We ran GGA-PBEsol on N substituting for C (site 1 of 4) in Si2C (space group Cm) (1 in 12) and found that its density of states within about 0.4 eV of the Fermi energy is 0.160 states/eV per atom.
We ran r2SCAN meta-GGA on the (10-11) surface of Fe2Ir3 (space group R-3m) (4.6 Å film) and found that its surface energy σ is 2.7 J m-2.
When Te substituting for Si in β-cristobalite SiO2 (space group I-42d) (1 in 8) is calculated with HSE06 hybrid DFT, the calculated maximum bandgap in the neighbourhood of the Fermi energy is 5.457 eV and the calculated energy of the lowest unoccupied state relative to the highest occupied state is 5.457 eV. In experiments on undoped SiO2 (hexagonal, P3121), the band gap is 8.9 eV (direct).
We ran GGA-PBEsol on Ti_Al in Co2AlSi2 (space group P-3m1, trigonal) (substitution level 1/6) and found that its ΔE_sub is 0.0 eV.
When N_O in beryllium oxide (space group F-43m, cubic) (substitution level 1/27) is calculated with r2SCAN meta-GGA, the lattice parameter a is 3.803 Å, the mean dopant–neighbour distance over the 4 closest atoms is 1.679 Å and the per-atom volume change ΔV/V_0 is 0.593 %.
We ran r2SCAN meta-GGA on the (11-20) surface of AgSn2Sb (space group R-3m) (4.2 Å film) and found that its surface energy σ is 0.4 J m-2.
When PdPt6 (space group C2/m, monoclinic) is calculated with r2SCAN meta-GGA (remark: doubtful: it includes the strain energy of another functional's geometry), the ΔH_f is 0.0 eV/atom.
We ran HSE06 hybrid DFT on the (11-20) facet of MgCdZn2Te4 (space group P3m1, trigonal) (8.8-Å-thick slab) and found that its calculated bandgap is 2.9 eV.
We ran r2SCAN meta-GGA on the (110) facet of ScSbSe (space group P4/nmm, tetragonal) (10.7-Å-thick slab) and found that its calculated bandgap is 0.0 eV.
When the (010) facet of TlInF3 (space group C2/m, monoclinic) (6.5-Å-thick slab) is calculated with GGA-PBEsol, the surface energy σ is 0.3 J m-2.
We ran GGA-PBEsol on neutral V_Au in Mg2Pd4AuBi (space group R-3m, rhombohedral) (32 atoms/cell) and found that its density of states within about 0.4 eV of the Fermi energy is 0.415 states/eV per atom.
We ran r2SCAN meta-GGA on Li_Mg in Ca3MgO4 (space group Pmmm, orthorhombic) (substitution level 1/4) (remark: doubtful: the moment doesn't fit the electron count, so bands are partly filled on this k-mesh) and found that its calculated maximum bandgap in the neighbourhood of the Fermi energy is 4.620 eV and its calculated energy of the lowest unoccupied state relative to the highest occupied state is 0.000 eV.
We ran TASK on neutral V_Al (site 3 of 3) in Ba2MgGa3Al4 (space group P-4m2, tetragonal) (30 atoms/cell) and found that its density of states within about 0.4 eV of the Fermi energy is 0.294 states/eV per atom.
When D019 Fe3Sn is calculated with r2SCAN meta-GGA, the lattice parameter a is 5.485 Å and the c-axis lattice parameter is 4.348 Å. In experiments on Fe3Sn (P63/mmc), a = 5.46, c = 4.36 Å (DO19).
When Ir_In (6-fold site) in Ni2In3 (space group P-3m1, trigonal) (substitution level 1/18) is calculated with r2SCAN meta-GGA, the density of states within about 0.4 eV of the Fermi energy is 0.461 states/eV per atom.
We ran r2SCAN meta-GGA on MnRh5Cu2 (space group I4/mmm, tetragonal) (remark: doubtful) and found that its C44 is 135.6 GPa, its isotropic Poisson ratio (VRH) is 0.308, its longitudinal sound velocity v_l (polycrystalline) is 5.562 km s⁻¹, its speed of sound (shear waves, polycrystal) is 2.930 km s⁻¹ and its Debye temperature (elastic) is 412.5 K.
When the (110) surface of Au5Cu3 (space group P4/mmm) (8.0 Å film) is calculated with AM05, the calculated bandgap is 0.0 eV.
We ran optB88-vdW on Ta_Nb (site 1 of 2) in Hf2Nb3C5 (space group C2/m, monoclinic) (substitution level 1/9) and found that its density of states within about 0.4 eV of the Fermi energy is 0.295 states/eV per atom.
When the (11-20) surface of CaMn2Sb2 (space group P-3m1) (4.2 Å film) is calculated with GGA-PBEsol (remark: not the ground state), the density of states within about 0.2 eV of the Fermi energy is 0.770 states/eV per atom, the spin polarization near the Fermi level is -23.07 % and the largest atomic spin magnetic moment is 3.444 μ_B.
We ran TM on a neutral Pd interstitial in MgPd7Te2 (space group I4/mmm) (30-atom cell, from the pure elements) (remark: doubtful: it includes the strain energy of another functional's geometry) and found that its formation energy is -0.4 eV.
We ran GGA-PBEsol on Zr_Nb in TaNbMoP3 (space group Amm2, orthorhombic) (substitution level 1/5) and found that its ΔE_sub is -0.3 eV.
When the (100) surface of HfTi2Al2 (space group P4/mbm) (3.7 Å film) is calculated with HSE06 hybrid DFT, the density of states within about 0.2 eV of the Fermi energy is 0.856 states/eV per atom.
We ran GGA-PBEsol on Ni_Cu in La2Pd3CuAl4 (space group P-4m2, tetragonal) (substitution level 1/4) and found that its density of states within about 0.4 eV of the Fermi energy is 0.722 states/eV per atom.
We ran r2SCAN+D4 on the (11-20) facet of CsHgBiF6 (space group P312, trigonal) (12.5-Å-thick slab) and found that its surface energy σ is 0.2 J m-2.